monoclinic Ga3InSbAs3 in Pm, no. 6 | SevenNet-0 (machine-learned potential) | heat of formation -0.25 eV per atom
MoVSe2Te2 in P3m1 | LDA (remark: doubtful: it includes the strain energy of another functional's geometry) | heat of formation -0.48 eV per atom
orthorhombic Al2CaSr in Amm2, no. 38 | LDA | heat of formation -0.26 eV per atom
monoclinic Hg3Cd3Se2Te3S in Cm, no. 8 | LDA (remark: doubtful: it includes the strain energy of another functional's geometry) | heat of formation -0.29 eV per atom
CdLu2SiO6 in R-3 | LDA (remark: doubtful: it includes the strain energy of another functional's geometry) | heat of formation -3.02 eV per atom
orthorhombic Al2TaHf in Cmmm, no. 65 | LDA | heat of formation -0.29 eV per atom
tetragonal Pd3IrSc4 in P4/mmm, no. 123 | PBEsol | heat of formation -0.93 eV per atom
Mg3BN3 in P4/mmm | LDA | heat of formation -0.98 eV per atom
trigonal ReVS3Se in P3m1, no. 156 | vdW-DF2 (remark: doubtful: a missing or small moment may come from starting with too little spin, or none) | heat of formation -0.64 eV per atom
trigonal GaB3As3Bi in P3m1, no. 156 | PET-OMAD-S (machine-learned potential) | heat of formation 0.28 eV per atom
LiMgPtAs in F-43m | PBEsol | heat of formation -0.59 eV per atom
monoclinic Pt2Ti2S7Te in Cm, no. 8 | r2SCAN+D3(BJ) | heat of formation -0.95 eV per atom
orthorhombic Al3GaP3As in Pmm2, no. 25 | OFR2 | heat of formation -0.58 eV per atom
tetragonal Zn2Ba2As2O in I4/mmm, no. 139 | PBEsol | heat of formation -0.97 eV per atom
orthorhombic Al2TaW in Cmmm, no. 65 | SCAN | heat of formation -0.10 eV per atom
Ti7TaC4 in R3m | optB88-vdW | heat of formation -0.71 eV per atom
orthorhombic TiTlCsCl5Br in Imm2, no. 44 | LDA | heat of formation -1.77 eV per atom
rhombohedral Pb3FeSeTe3 in R3m, no. 160 | AM05 (remark: not the ground state; doubtful: it includes the strain energy of another functional's geometry) | heat of formation -0.16 eV per atom
rhombohedral PbPtF6 in R-3, no. 148 | N12 (remark: doubtful: it includes the strain energy of another functional's geometry) | heat of formation -1.84 eV per atom
MgBi4O8 in P-1 | PBEsol+D3(BJ) (remark: doubtful: it includes the strain energy of another functional's geometry) | heat of formation -1.44 eV per atom
MgAu2Ga in P4/mmm | BLYP (remark: doubtful: it includes the strain energy of another functional's geometry) | heat of formation -0.31 eV per atom
tetragonal MgBa2S2Br2 in I4/mmm, no. 139 | PET-OMat-S+D3(BJ) (machine-learned potential) | heat of formation -2.16 eV per atom
monoclinic BiLu2SbO8 in C2, no. 5 | r2SCAN | heat of formation -2.36 eV per atom
tetragonal Mg2GeSiP4 in I-4, no. 82 | r2SCAN | heat of formation -0.46 eV per atom